Calculated properties

GGA-PBEsol gives Mo_Ta in wolframite-type ScTaO4 (1/4 substitution) a total magnetic moment per cell of 1 Bohr magnetons and a maximum local spin moment of 0.520 Bohr magnetons.
LC-ωPBE predicts that Pb_In in Ag2InAlTe4 (I-4, tetragonal) (1/5 substitution) has a total magnetic moment per cell of 1 Bohr magnetons and a maximum local spin moment of 0.133 Bohr magnetons.
HSE06 hybrid DFT predicts that Ba substituting for Cs in Cs2ZnPo2 (C2/c) (1 in 12) (remark: doubtful) has a total magnetic moment per cell of 0.500 Bohr magnetons and a maximum local spin moment of 0.113 Bohr magnetons.
mBEEF gives v_O× (next to 1 V) in HfV2WO10 (P4, tetragonal) (28 atoms per supercell) a total magnetic moment per cell of 1.998 Bohr magnetons and a maximum local spin moment of 0.928 Bohr magnetons.